crystal, space group, case, theory, remark, ΔEf [eV]
Ba3NiSb2O9, P-3m1, "neutral Sb vacancy, 30-atom cell, from the pure elements", DFT (r2SCAN), "doubtful: the run may have ended in a false, metastable or unconverged electronic or spin state", 9.03